{"formula": "hydroxylated monoclinic HfO2(-111) surface (2.3 terminal OH/nm², 2.3 bridging OH/nm²)", "case": "Cl atom (bonded to Al, and to Hf of the surface; accepting an H bond from O) of intact adsorbed AlMeCl2, at a coverage of 0.76/nm²", "xc": "HSE06 ΔSCF on r²SCAN+rVV10 geometries", "remark": "not checked against measurements; a bond of the surface opens", "core-level Cl 2p3/2 binding-energy shift (relative to Cl bonded to Al in gaseous AlMeCl2) [eV]": -1.70}